Computed values

| Formula | Symmetry | Case | Method | Remark | Result |
|---|---|---|---|---|---|
| As₄HfNi₄Ti₂ | Pm | n-type conduction | HSE06 + SOC | - | Seebeck coefficient at 600 K (doping 1e+18 per cm³) -2 μV/K; Seebeck coefficient at 600 K (doping 1e+19 per cm³) -2 μV/K; Seebeck coefficient at 600 K (doping 1e+20 per cm³) -8 μV/K; Seebeck coefficient at 600 K (doping 1e+21 per cm³) -41 μV/K |
| ThCl₄ (thorium tetrachloride) | I4₁/a | n-type conduction | r²SCAN + SOC | The electrons are so heavy that they may hop rather than move in bands, which the calculation assumes | Seebeck coefficient at 600 K (doping 1e+18 per cm³) -888 μV/K; Seebeck coefficient at 600 K (doping 1e+19 per cm³) -690 μV/K; Seebeck coefficient at 600 K (doping 1e+20 per cm³) -491 μV/K; Seebeck coefficient at 600 K (doping 1e+21 per cm³) -293 μV/K |
| In₂SSe | R3m | hole transport | r²SCAN + SOC | The undoped crystal's own electrons and holes change the coefficient by 10 μV/K or more up to 10¹⁸ per cm³ at 300 K, up to 10¹⁹ at 600 K and up to 10²⁰ at 900 K, and the second set's often at heavier doping and lower temperature too. Those values, of which some even have their sign reversed, hang on the gap, and on giving electrons and holes the same relaxation time. r2SCAN usually makes a gap too narrow. HSE06 gives these bands a gap of 0.49 eV | Seebeck coefficient at 600 K (doping 1e+18 per cm³) -3 μV/K; Seebeck coefficient at 600 K (doping 1e+19 per cm³) 227 μV/K; Seebeck coefficient at 600 K (doping 1e+20 per cm³) 186 μV/K; Seebeck coefficient at 600 K (doping 1e+21 per cm³) 59 μV/K |
| rock-salt lead telluride | Fm3̄m | n-type conduction | HSE06 + SOC | - | Seebeck coefficient at 600 K (doping 1e+18 per cm³) -124 μV/K; Seebeck coefficient at 600 K (doping 1e+19 per cm³) -177 μV/K; Seebeck coefficient at 600 K (doping 1e+20 per cm³) -81 μV/K |
| CsAuCl4 | C2/c | holes | r²SCAN + SOC | - | Seebeck coefficient at 600 K (doping 1e+18 per cm³) 778 μV/K; Seebeck coefficient at 600 K (doping 1e+19 per cm³) 580 μV/K; Seebeck coefficient at 600 K (doping 1e+20 per cm³) 382 μV/K; Seebeck coefficient at 600 K (doping 1e+21 per cm³) 184 μV/K |
| C₆H₈Cl₂N₂O₂Zn | Pc | hole transport | r²SCAN + SOC | The holes are so heavy that they may hop rather than move in bands, which the calculation assumes | Seebeck coefficient at 600 K (doping 1e+18 per cm³) 772 μV/K; Seebeck coefficient at 600 K (doping 1e+19 per cm³) 574 μV/K; Seebeck coefficient at 600 K (doping 1e+20 per cm³) 375 μV/K; Seebeck coefficient at 600 K (doping 1e+21 per cm³) 169 μV/K |
| AlH₆K₂Li | R3̄m | n-type conduction | HSE06 + SOC | - | Seebeck coefficient at 600 K (doping 1e+18 per cm³) -479 μV/K; Seebeck coefficient at 600 K (doping 1e+19 per cm³) -284 μV/K; Seebeck coefficient at 600 K (doping 1e+20 per cm³) -114 μV/K |
| GeS₄Sr₃ | Pmn2₁ | hole transport | HSE06 + SOC | - | Seebeck coefficient at 600 K (doping 1e+18 per cm³) 596 μV/K; Seebeck coefficient at 600 K (doping 1e+19 per cm³) 398 μV/K; Seebeck coefficient at 600 K (doping 1e+20 per cm³) 206 μV/K; Seebeck coefficient at 600 K (doping 1e+21 per cm³) 59 μV/K |
| Ca₃Si₄Sr₅ | Pm | n-type conduction | HSE06 + SOC | - | Seebeck coefficient at 600 K (doping 1e+18 per cm³) -449 μV/K; Seebeck coefficient at 600 K (doping 1e+19 per cm³) -257 μV/K; Seebeck coefficient at 600 K (doping 1e+20 per cm³) -109 μV/K; Seebeck coefficient at 600 K (doping 1e+21 per cm³) -66 μV/K |
| PtS (platinum(II) sulfide) | P4₂/m | n-type conduction | HSE06 + SOC | - | Seebeck coefficient at 600 K (doping 1e+18 per cm³) -558 μV/K; Seebeck coefficient at 600 K (doping 1e+19 per cm³) -360 μV/K; Seebeck coefficient at 600 K (doping 1e+20 per cm³) -176 μV/K; Seebeck coefficient at 600 K (doping 1e+21 per cm³) -83 μV/K |
| FeSSb | P2₁/c | hole transport | r²SCAN + SOC | The undoped crystal's own electrons and holes change the coefficient by 10 μV/K or more up to 10¹⁸ per cm³ at 600 K and up to 10²⁰ at 900 K, and the second set's often at heavier doping and lower temperature too. Those values, of which some even have their sign reversed, hang on the gap, and on giving electrons and holes the same relaxation time. r2SCAN usually makes a gap too narrow | Seebeck coefficient at 600 K (doping 1e+18 per cm³) 568 μV/K; Seebeck coefficient at 600 K (doping 1e+19 per cm³) 602 μV/K; Seebeck coefficient at 600 K (doping 1e+20 per cm³) 408 μV/K; Seebeck coefficient at 600 K (doping 1e+21 per cm³) 216 μV/K |
| Ca₂O₄Pt | Cmmm | hole transport | HSE06 + SOC | - | Seebeck coefficient at 600 K (doping 1e+18 per cm³) 719 μV/K; Seebeck coefficient at 600 K (doping 1e+19 per cm³) 521 μV/K; Seebeck coefficient at 600 K (doping 1e+20 per cm³) 324 μV/K; Seebeck coefficient at 600 K (doping 1e+21 per cm³) 144 μV/K |